r2SCAN+rVV10 run on Rb2Te7 (P4/m, no. 83) finished: computed energy band gap = 0.00 eV
DFT-r2SCAN run on KCu4AsS4 (P2_1, no. 4) finished: magnetic moment = 0.00 μB per atom
r2SCAN+rVV10 run on Ca3H4(CN2) (R-3m, no. 166) finished: ΔE_f = -0.81 eV atom⁻¹
r2SCAN+rVV10, from the Fermi surface run on NbPd2 (Immm, no. 71) finished: mean plasma energy ħω_p = 6.08 eV
DFT-r2SCAN run on AlWO4 (Immm, no. 71) finished: magnetic moment = 0.00 μB per atom
DFT-HSE06 run on Ag2Te3 (P21212) finished: computed E_g^dir = 1.25 eV
DFT-PBE run on NaIn3 (Pm-3m, no. 221) finished: ΔE_f = -0.10 eV atom⁻¹
DFT-r2SCAN run on Na3Be2(N3)N2 (Aea2, no. 41) finished: theoretical density = 2.22 g/cc, crystal binding energy relative to isolated atoms = 3.92 eV atom⁻¹